{"compound": "MgLu3C", "space_group": "Pm-3m, cubic", "method": "r²SCAN", "K0 [GPa]": 77}
{"compound": "CuZrSiAs", "space_group": "P4/nmm, tetragonal", "method": "r²SCAN", "formation enthalpy [eV atom⁻¹]": -0.68}
{"compound": "Gd2Co7-type Ni7Pr2", "system": "(0001) facet", "method": "r²SCAN", "vacuum work function [eV]": 2.84}
{"compound": "ZrNi3Zn9", "space_group": "C2/m", "method": "r²SCAN", "mass per unit volume [g/cm3]": 8.06, "decomposition energy ΔEd (compound minus competing phases) [meV atom⁻¹]": 5, "atomisation energy per atom [eV atom⁻¹]": 2.79, "density of states at the Fermi level [per eV per atom]": 0.368}